## zinc-blende BP (F-43m, #216)
r2SCAN+rVV10 results
calculated band gap: 1.37 eV
experiment: band gap = 2.0 eV (298 K)

## Zn2GeN2 (Cm, #8)
r²SCAN results
calculated band gap: 0.00 eV

## BaYO(BO3) (P-6, #174)
r²SCAN results
calculated band gap: 4.44 eV

## AgBI4 (Cmcm)
HSE06 results
calculated band gap: 2.31 eV

## Li4Pt9H27 (P6/mmm, #191)
r²SCAN results
calculated band gap: 0.00 eV

## TlPd2TiO5 (Imma, #74)
r²SCAN results
calculated band gap: 0.00 eV

## stannite CuZn2InS4
r²SCAN results
calculated band gap: 1.19 eV

## TiPtCu (I4mm, #107)
r²SCAN results
calculated band gap: 0.00 eV